Calculated properties

Nb₂CoAl₃ intermetallic, slab model of the (101̄0) surface, ~13 Å thick, indexed on the ordered crystal's axes, outermost Al replaced by Si
functional: HSE
near-Fermi-level density of states (DOS, window half-width ≈ 0.2 eV): 0.436 states/eV per atom

Ca₄Al₃GaAs₄O₄ (space group Cm, monoclinic)
functional: HSE
hole eff. mass (directional harmonic avg.): 0.286 m0
energy relative to the composition-weighted average of CaAlAsO and CaGaAsO in their P63mc forms: 0.716 meV/atom

yttrium copper phosphide YCuP (space group I4₁md, tetragonal), (110) surface, 4.1 Å thick film
functional: r²SCAN+SOC
surface energy: 1.4 J/m²

indium gallium phosphide InGa₂P₃ (space group C2/m, monoclinic)
functional: HSE
calculated bandgap energy: 1.2 eV

Hf₃ZrS₆Se₂ (space group P3m1, trigonal), neutral S vacancy (site 3 of 6), supercell size: 48 atoms
functional: r²SCAN+D3(BJ)
remark: doubtful: the moment doesn't fit the electron count, so bands are partly filled on this k-mesh
total magnetic moment per cell: 1.672 μB
maximum local spin moment: 0.171 μB

MnSbTe (space group P3m1, trigonal), 2D form, 2-layer-thick film
functional: rVV10
remark: doubtful
workfunction: 4.9 eV

BeZnSiGeAs₄ (space group C2, monoclinic)
functional: r²SCANh
remark: doubtful: it includes the strain energy of another functional's geometry
energy relative to the composition-weighted average of BeZnSi₂As₄ and BeZnGe₂As₄ in their C2 forms: 1.037 meV/atom

AlGa₃TeS₂Se (space group Cm, monoclinic)
functional: HSE06+D3(BJ)
remark: doubtful: it includes the strain energy of another functional's geometry
energy relative to the composition-weighted average of AlGa₃Te₃Se and AlGa₃S₃Se in their P3m1 forms: 18.13 meV/atom

bismuth gallium oxide BiGaO₃ (space group P2₁/c, monoclinic), neutral Ga vacancy, supercell size: 40 atoms
functional: LMBJ
total magnetic moment per cell: 1 μB
maximum local spin moment: 0.261 μB

Mg₂GaAl₂ intermetallic (space group P2/m, monoclinic), (001) surface, 13.8 Å thick film
functional: GGA-PBEsol
workfunction: 4.2 eV

SnGe5Si5C (space group Cm)
functional: r²SCAN
ρ_calc: 4.278 g/cm3
average nearest-neighbor distance: 2.275 Å
a-axis length: 14.38 Å
unit-cell edge length b: 3.836 Å
cell length c: 9.295 Å
conventional unit cell angle β: 106.2 deg

Sn₂Si₅C₂Ge₅ (space group P1, triclinic), neutral C vacancy (next to 3 Si and 1 Sn), 28-atom supercell, elemental reference states
functional: r²SCAN
defect formation energy: -1.0 eV

Ti₄Ag₃ intermetallic (space group I4/mmm, tetragonal), (110) surface, 6.1 Å thick film
functional: r²SCAN
surface energy: 1.9 J/m²

TaNb₂Mo₅ intermetallic (space group I4/mmm, tetragonal)
functional: PET-MAD-S 1.6 (machine-learned potential)
average volume per atom: 17 Å3/atom

Al6BP7 (space group R3m), neutral Al vacancy (site 5 of 6), 56-atom cell
functional: GGA-PBEsol
maximum local spin moment: 0.265 μB

barium iridium phosphide BaIr₈P₄ (space group I4/m, tetragonal), (110) surface, 14.6 Å thick film
functional: r²SCAN+SOC
remark: doubtful: it includes the strain energy of another functional's geometry
surface energy: 1.9 J/m²